## P-62m Pd2Si(10-10) on P21/m TaSe3(10-2)
r2SCAN+rVV10 results
work of separation (WoS): 0.61 J/m^2
minimum interfacial distance: 2.35 Å
interfacial contact potential: -0.69 eV

## rhombohedral AgScO$_{2}$(11$\bar{2}$0)/monoclinic Ga$_{2}$S$_{3}$(010) stack
r2SCAN+rVV10 results
work of separation (WoS): 0.72 J/m^2
interface dipole potential step ΔV: -2.69 eV

## InSe(0001) [P6$_{3}$/mmc]/orthorhombic BaCu$_{2}$S$_{2}$(101) stack
r2SCAN+rVV10 results
work of separation (WoS): 0.35 J/m^2
minimum interfacial distance: 2.41 Å
interface dipole potential step ΔV: -0.07 eV

## hexagonal SrCuAs(10$\bar{1}$0)/orthorhombic BaAu$_{2}$P$_{4}$(001) stack
r2SCAN+rVV10 results
work of separation (WoS): 1.20 J/m^2
interface dipole potential step ΔV: -0.78 eV

## P-43m Cu3NbSe4(110) on F-43m CdS(110)
r2SCAN+rVV10 results
work of separation (WoS): 0.62 J/m^2
interface dipole potential step ΔV: 1.52 eV

## orthorhombic Zn$_{2}$SnO$_{4}$(001) [spinel (100)]/orthorhombic SrN$_{6}$(001) stack
r2SCAN+rVV10 results
work of separation (WoS): 0.73 J/m^2
interface dipole potential step ΔV: -1.09 eV

## cubic GaP(100)/orthorhombic BiInO$_{3}$(100) stack
r2SCAN+rVV10 results
work of separation (WoS): 1.20 J/m^2
interface dipole potential step ΔV: 0.34 eV

## cubic ZnAl$_{2}$S$_{4}$(100)/orthorhombic CsCuO(100) stack
r2SCAN+rVV10 results
work of separation (WoS): 1.02 J/m^2
interface dipole potential step ΔV: 2.80 eV

## monoclinic Ni$_{3}$Sn$_{4}$(001)/cubic ZnGa$_{2}$O$_{4}$(100) stack
r2SCAN+rVV10 results
remark: this method failed a lab check: work of separation
work of separation (WoS): 1.10 J/m^2

## orthorhombic TaB(010)/cubic LaS(100) stack
r2SCAN+rVV10 results
work of separation (WoS): 1.66 J/m^2
minimum interfacial distance: 2.64 Å
interfacial contact potential: 2.97 eV

## tetragonal NbAs(001)/cubic InP(110) stack
r2SCAN+rVV10 results
remark: this method failed a lab check: work of separation
work of separation (WoS): 0.83 J/m^2

## SiO$_{2}$(100) [I$\bar{4}$2d]/cubic GaSb(110) stack
r2SCAN+rVV10 results
work of separation (WoS): 0.51 J/m^2
interface dipole potential step ΔV: 0.73 eV